Calculated properties

barium lanthanum gallium oxide (BaLaGaO4) in P2_12_12_1 | GW (G0W0@r²SCAN) | calculated direct band gap 6.28 eV | Z_VBM 0.77 | Z(CBM) 0.83 | calculated Eg (with SOC) 6.27 eV | calculated minimum direct band gap with spin-orbit coupling 6.27 eV
RbV3O6(SeO3)2 in P6_3 | hybrid DFT (HSE06) | calculated direct band gap 4.09 eV | calculated Eg (with SOC) 4.02 eV